Simulation summary

Q: What does r2SCAN+rVV10 give for one NH3 molecule in SiO2 glass of ordinary density modelled by the bond-switching method (lowest-energy solute site in one amorphous cell, centred 2.28 Å from the nearest atom of the solute-free host, minimum solute–host separation r(N–Si) = 2.01 Å) (remark: not checked against measurements; the glass is a bond-switching model)?
A: The E(host + dissolved gas) − E(host) − E(free gas) is -0.65 eV and the change in zero-point energy on dissolution is 0.16 eV.

Q: What does DD-PBE0 on r2SCAN geometries give for an extra Cu atom in amorphous Si2N2O (charge -1, Fermi level at mid-gap, mean over cells' lowest sites) (remark: not checked against measurements; a learned potential made the glass; the guest binds to a flaw of the glass in some cells)?
A: The dissolution energy with respect to a free Cu atom is -0.98 eV.

Task: estimate the r2SCAN+rVV10 result for one Cl2 molecule in hydrogenated amorphous silicon carbonitride (SiCN:H) with 21% H (modelled as Si46N32C26H28) (at one cell's lowest site, centred 1.77 Å from the nearest atom of the undisturbed glass, closest contact Cl to H 1.93 Å) (remark: not checked against measurements; the glass is a bond-switching model; for the intact gas, which may also react with the glass).
Answer: E(host + dissolved gas) − E(host) − E(free gas) 0.78 eV and change in zero-point energy on dissolution 0.05 eV

Q: What does r2SCAN+rVV10 on r2SCAN geometries give for an Rh atom inserted into amorphous Al2O3 (+3 charge state, Fermi level at the middle of the gap, averaged over supercells using the most stable site in each) (remark: not checked against measurements; a learned potential made the glass)?
A: The formation energy with μ_Rh = E(bulk Rh) is 5.19 eV and the dissolution energy with respect to a free Rh atom is -0.60 eV.

Task: estimate the r2SCAN+rVV10 on rescaled r2SCAN geometries result for P at a vacancy trap on the Ni sublattice of orthorhombic nickel monosilicide (NiSi) (space group Pnma) (P coordinated by 5 Ni and 3 Si, one Si displaced from its site onto the Ni sublattice, vacancy formation energy included, P from PH3 with H2 as by-product, removed Ni referenced to elemental Ni) (remark: not checked against measurements).
Answer: energy of solution ΔE_sol (ZPE not included) 2.73 eV and ZPE-corrected solution energy (ZPE from r2SCAN) 2.55 eV

Q: What does r2SCAN+rVV10 on rescaled r2SCAN geometries give for the bound vacancy–boron pair in cubic iridium (Ir) (space group Fm-3m) (B coordination: 5 Ir, incl. E_f(vacancy), B source: B2H6, H2 released) (remark: not checked against measurements)?
A: The energy of solution ΔE_sol (ZPE not included) is 1.64 eV and the ZPE-corrected solution energy (ZPE from r2SCAN) is 1.30 eV.

Q: What does PBEsol on rescaled r2SCAN geometries give for H at a vacancy trap on the Ti sublattice of tetragonal Al1 N2 Ti1 (space group I41/amd) (H coordinated to 1 N, one Al atom shifted from its own site onto the Ti sublattice, vacancy formation energy included, H referenced to H2 gas and removed Ti to elemental Ti) (remark: not checked against measurements)?
A: The energy of solution ΔE_sol (ZPE not included) is 3.10 eV and the ZPE-corrected solution energy (ZPE from r2SCAN) is 3.27 eV.

Q: What does optB86b-vdW on r2SCAN geometries give for a Ru interstitial defect (Ru_i) in cubic zirconium(III) nitride (ZrN) (space group Fm-3m) (remark: not checked against measurements)?
A: The heat of solution of Ru from bulk ruthenium is 8.61 eV.

Q: What does DFT-r2SCAN give for an Ag interstitial defect (Ag_i) in trigonal ditantalum carbide (Ta2C) (space group P-3m1) (remark: not checked against measurements; a lower, disordered structure isn't counted)?
A: The heat of solution of Ag from bulk silver is 8.47 eV.

Q: What does r2SCAN+rVV10 on r2SCAN geometries give for an extra In atom in fluorosilicate glass (SiOF) with 7% F (charge +1, Fermi level at mid-gap, mean over cells' lowest sites) (remark: not checked against measurements; the glass is a bond-switching model)?
A: The formation energy with μ_In = E(bulk In) is 0.20 eV and the dissolution energy with respect to a free In atom is -2.44 eV.

Task: estimate the HSE06 on r2SCAN geometries result for an additional Cu atom in organosilicate glass (SiCOH) with a 25% fraction of CH2 bridging groups (+2 charge state, Fermi level at the middle of the gap, averaged over supercells using the most stable site in each) (remark: not checked against measurements; the glass is a bond-switching model; an electronic state is unsure; this method may prefer other sites).
Answer: dissolution energy with respect to a free Cu atom 2.47 eV

Task: estimate the DFT-r2SCAN result for an Sn atom inserted into amorphous Ti37Al27C36 (inserted into the largest voids, then relaxed, average over sites) (remark: not checked against measurements; a learned potential made the glass).
Answer: formation energy with μ_Sn = E(bulk Sn) 1.34 eV